First-principles data

Hg2SSe [R3m] (R3m order with 12% unlike pairs) was studied in PBEsol+D3 (remark: doubtful: it includes the strain energy of another functional's geometry), where its ΔH$_{f}$ equals -0.29 eV per atom.
GaNi$_{2}$Co [P4/mmm] (ε$_{biax}$ = -1% in the (001) plane) was studied in DFT (PBEsol), where its average volume per atom equals 10.9 Å^3/atom.
Within r2SCAN meta-GGA, LaTeO [Cmce] is found to have a cell parameter a of 14.12 angstrom, a unit-cell edge length b of 6.357 angstrom, a cell parameter along the c axis of 6.349 angstrom, a ρ$_{calc}$ of 6.587 g/cc, a ⟨d$_{NN}$⟩ of 2.553 angstrom and a minimum first-shell distance around O of 2.434 angstrom.
Within TM, ordered HfSnS$_{2.5}$Se$_{1.5}$ [Pm] (fixed Hf$_{2}$Ti$_{2}$S$_{5}$Se$_{3}$ cell) is found to have a mean density of states in a window of roughly ±0.4 eV centred on E$_{F}$ of 0.132 states/eV per atom.
Within GW (G0W0@r²SCAN), K2LaNb5O15 [P4/mbm] (-2.4% biaxial strain in the (001) plane) is found to have a computed direct band gap of 3.557 eV.
MoCu3S4 [P-43m] was studied in DFT (PBEsol) (remark: without LO-TO splitting), where its ω$_{max}$(Γ) equals 395 cm^-1.
Within HSE06 hybrid DFT, Zn$_{3}$Rh$_{4}$P [I4/mmm] is found to have a computed energy gap of 0.00 eV.
Within HSE06@PBE, ordered Zn$_{0.5}$Cd$_{0.5}$S$_{0.25}$Se$_{0.25}$Te$_{0.5}$ [Amm2] (ε$_{biax}$ = -0.8% in the (001) plane) is found to have a computed direct band gap of 1.310 eV.
Within DFT (PBEsol), ordered Pb$_{2}$CdTe$_{0.5}$S$_{0.5}$Se$_{2}$ [C2] (ε$_{biax}$ = -0.8% in the (100) plane) is found to have a strain energy per atom of 0.829 meV atom⁻¹ and an average of the two in-plane principal stresses (tension taken as positive) of -0.577 GPa.
Within r²SCAN+D3(BJ), Sb$_{2}$O$_{3}$ [P2$_{1}$/m] (at 4 GPa) is found to have an electron band mass of 0.61 m_e.
Within MACE-MPA-0 (machine-learned potential), ordered Sn$_{0.2}$Ge$_{0.8}$Se$_{0.6}$Te$_{0.4}$ [I4mm] (remark: without LO-TO splitting) is found to have an ω$_{max}$(Γ) of 195 cm^-1.
Within DFT (PBEsol), CrLiKO$_{4}$ [I$\bar{4}$] (ε$_{biax}$ = -1% in the (001) plane) (remark: doubtful) is found to have a direction-averaged hole mass m$_{h}$ (harmonic mean) of 5.263 m_e.
Within MS-PBEl, TaSnSTe$_{3}$ [P3m1] is found to have a computed energy gap of 0.00 eV.
Pb$_{4}$HgSSe$_{4}$ [I4/m] was studied in r2SCAN meta-GGA (remark: doubtful: the gap is so narrow that the bands may be inverted), where its electron band mass equals 0.18 m_e.
Within DFT (PBEsol), Sr4PdAg3 [R-3m] is found to have an elastic stiffness c33 of 62.61 GPa, an elastic stiffness c44 of 16.48 GPa, a Poisson's ratio ν$_{H}$ in the Hill approximation of 0.297, a v$_{L}$ (polycrystal) of 3.166 km/s, a S-wave velocity of the polycrystalline material of 1.701 km/s and a Debye temperature from elastic wave velocities of 187.9 K.
Within DFT (PBEsol), InPd$_{2}$Pt$_{3}$ [Fddd] is found to have an average volume per atom of 15.4 Å^3/atom.